DFT results

When a surface Si atom (bonded to H and 3 Si; 0.3 Å below the adsorbate-free surface's top heavy atom) beside reacted H2S (split into SH (on Si) and H (on Si)) on p(2×2) asymmetric-dimer reconstruction of clean Si(100) (coverage 0.85 per nm²) is calculated with HSE06 ΔSCF on r2SCAN+rVV10 geometries (remark: its lab check passed, but had no case like this; other products may be lower), the Si 2p3/2 core-electron binding energy (CEBE) from the adsorbate-free substrate's vacuum level on a scale anchored to one measured line is 104.69 eV and the ΔEB(Si 2p3/2) relative to the substrate line is 0.39 eV.

We ran HSE06 ΔSCF on r2SCAN+rVV10 geometries on a Si atom (in C7H8OSi; bonded to O and C, and to 2 O of the surface) of the adsorbed product of the step O-H* + O-SiPh(OMe)2* → (O)2SiPh(OMe)* + MeOH (earlier: SiPh(OMe)3 binds at O-H and loses OMe as MeOH) on amorphous SiO2 with 4.1 OH per nm² (coverage 0.69 per nm²) (remark: its lab check passed, but had no case like this; one small patch, and a learned potential made the glass; the surface is metastable, as it has a lower form; the product may have lower forms) and found that its Si 2p3/2 core-electron binding energy (CEBE) from the adsorbate-free substrate's vacuum level on a scale anchored to one measured line is 108.14 eV and its ΔEB(Si 2p3/2) relative to the substrate line is -0.77 eV.